Calculated properties

Crystal; Space group; Functional; Remark; Result
TlInMo2O8; No. 164; DFT-PBEsol; -; "elastic stiffness coefficient c13 20.36 GPa; elastic stiffness coefficient c33 36.89 GPa; elastic stiffness coefficient c44 10.67 GPa; Poisson's ratio (Hill) 0.320; speed of sound (longitudinal, polycrystalline) 3.419 km s⁻¹; transverse sound velocity v_t of the polycrystalline aggregate 1.759 km s⁻¹"
NbAgIn2; No. 123; DFT-PBEsol; -; "elastic stiffness coefficient c13 97.05 GPa; elastic stiffness coefficient c33 172.2 GPa; elastic stiffness coefficient c44 65.62 GPa; direction-averaged Drude plasma frequency 4.163 eV; intraband plasma energy for polarisation parallel to the basal plane 4.090 eV; Drude plasma energy ħω_p along the c axis 4.306 eV"
Li2TlPBr6; R-3; DFT-PBEsol; -; "elastic stiffness coefficient c13 8.52 GPa; elastic stiffness coefficient c33 22.86 GPa; elastic stiffness coefficient c44 7.19 GPa; Poisson's ratio (Hill) 0.263; speed of sound (longitudinal, polycrystalline) 2.610 km s⁻¹; transverse sound velocity v_t of the polycrystalline aggregate 1.481 km s⁻¹"
Ga3Al4P6As; No. 160; DFT-PBEsol; -; "elastic stiffness coefficient c13 43.00 GPa; elastic stiffness coefficient c33 165.2 GPa; elastic stiffness coefficient c44 41.60 GPa; Poisson's ratio (Hill) 0.262; theoretical Vickers hardness (H_v, empirical model) 7.147 GPa; speed of sound (longitudinal, polycrystalline) 6.654 km s⁻¹"
MgCdGe2P4; No. 82; DFT-r2SCAN; -; "elastic stiffness coefficient c13 58.53 GPa; elastic stiffness coefficient c33 95.20 GPa; elastic stiffness coefficient c44 51.48 GPa; Poisson's ratio (Hill) 0.282; speed of sound (longitudinal, polycrystalline) 5.705 km s⁻¹; transverse sound velocity v_t of the polycrystalline aggregate 3.144 km s⁻¹"
TaPt; P4/mmm; DFT (LDA); -; "elastic stiffness coefficient c13 204.9 GPa; elastic stiffness coefficient c33 486.1 GPa; elastic stiffness coefficient c44 177.1 GPa; Poisson's ratio (Hill) 0.295; speed of sound (longitudinal, polycrystalline) 4.836 km s⁻¹; transverse sound velocity v_t of the polycrystalline aggregate 2.606 km s⁻¹"
NaBeBi; P63/mmc; BEEF-vdW; -; "elastic stiffness coefficient c13 5.88 GPa; elastic stiffness coefficient c33 31.85 GPa; elastic stiffness coefficient c44 8.68 GPa; Poisson's ratio (Hill) 0.227; speed of sound (longitudinal, polycrystalline) 3.247 km s⁻¹; transverse sound velocity v_t of the polycrystalline aggregate 1.930 km s⁻¹"
NaZn2AlTe4; No. 121; optPBE-vdW; -; "elastic stiffness coefficient c13 29.27 GPa; elastic stiffness coefficient c33 42.32 GPa; elastic stiffness coefficient c44 15.26 GPa; Poisson's ratio (Hill) 0.345; speed of sound (longitudinal, polycrystalline) 3.361 km s⁻¹; transverse sound velocity v_t of the polycrystalline aggregate 1.634 km s⁻¹"
NiAs-type ScTe; No. 194; DFT-PBEsol; -; "elastic stiffness coefficient c13 66.74 GPa; elastic stiffness coefficient c33 109.2 GPa; elastic stiffness coefficient c44 68.35 GPa; Poisson's ratio (Hill) 0.282; speed of sound (longitudinal, polycrystalline) 4.499 km s⁻¹; transverse sound velocity v_t of the polycrystalline aggregate 2.477 km s⁻¹"
B2NP; No. 115; GFN1-xTB (tight binding); -; "elastic stiffness coefficient c13 135.2 GPa; elastic stiffness coefficient c33 456.6 GPa; elastic stiffness coefficient c44 220.5 GPa; Poisson's ratio (Hill) 0.181; theoretical Vickers hardness (H_v, empirical model) 28.81 GPa; speed of sound (longitudinal, polycrystalline) 12.53 km s⁻¹"
BaMnSb; No. 129; DFT-r2SCAN; not the ground state; "elastic stiffness coefficient c13 28.71 GPa; elastic stiffness coefficient c33 50.16 GPa; elastic stiffness coefficient c44 15.90 GPa; max. atomic spin moment m_s 4.216 Bohr magnetons; Poisson's ratio (Hill) 0.283; speed of sound (longitudinal, polycrystalline) 3.380 km s⁻¹"
Ir2CdAl; No. 123; rev-vdW-DF2; -; "elastic stiffness coefficient c13 166.1 GPa; elastic stiffness coefficient c33 214.6 GPa; elastic stiffness coefficient c44 105.9 GPa; Poisson's ratio (Hill) 0.327; speed of sound (longitudinal, polycrystalline) 4.497 km s⁻¹; transverse sound velocity v_t of the polycrystalline aggregate 2.282 km s⁻¹"
Ca2SeH2; No. 139; DFT-PBEsol; -; "elastic stiffness coefficient c13 24.53 GPa; elastic stiffness coefficient c33 89.58 GPa; elastic stiffness coefficient c44 21.53 GPa; Poisson's ratio (Hill) 0.260; speed of sound (longitudinal, polycrystalline) 5.285 km s⁻¹; transverse sound velocity v_t of the polycrystalline aggregate 3.012 km s⁻¹"
KNbSe3; No. 148; DFT-PBEsol; -; "elastic stiffness coefficient c13 9.26 GPa; elastic stiffness coefficient c33 18.60 GPa; elastic stiffness coefficient c44 7.19 GPa; Poisson's ratio (Hill) 0.295; speed of sound (longitudinal, polycrystalline) 2.820 km s⁻¹; transverse sound velocity v_t of the polycrystalline aggregate 1.519 km s⁻¹"
CaMg2P2; No. 164; DFT-PBEsol; -; "elastic stiffness coefficient c13 30.51 GPa; elastic stiffness coefficient c33 99.11 GPa; elastic stiffness coefficient c44 48.76 GPa; Poisson's ratio (Hill) 0.209; speed of sound (longitudinal, polycrystalline) 7.072 km s⁻¹; transverse sound velocity v_t of the polycrystalline aggregate 4.290 km s⁻¹"
IrCu2Al; No. 139; DFT-PBEsol; -; "elastic stiffness coefficient c13 165.7 GPa; elastic stiffness coefficient c33 243.7 GPa; elastic stiffness coefficient c44 78.13 GPa; direction-averaged Drude plasma frequency 5.809 eV; intraband plasma energy for polarisation parallel to the basal plane 5.602 eV; Drude plasma energy ħω_p along the c axis 6.203 eV"